crystal; symmetry; functional; result
Sc2FeCo2; Immm; r2SCAN meta-GGA; bulk modulus K 115 GPa
CuIn₂Sc₆; P-62m, hexagonal; r2SCAN meta-GGA; "5p orbital population per In atom (occupied states) 2.8; In 5p-band center vs. EF (occupied states) -1.89 eV"
IO₂Rb₅; Cmcm, orthorhombic; r²SCAN+rVV10; "4p orbital population per Rb atom (occupied states) 6.0; centroid of the occupied Rb 4p PDOS (E_VBM = 0) -11.33 eV; 2p orbital population per O atom (occupied states) 5.4; centroid of the occupied O 2p PDOS (E_VBM = 0) -0.33 eV; 5p orbital population per I atom (occupied states) 5.7; centroid of the occupied I 5p PDOS (E_VBM = 0) -3.70 eV"
LaCoPdSi2; I-4m2; r2SCAN meta-GGA; cell volume per atom 17.4 A^3/atom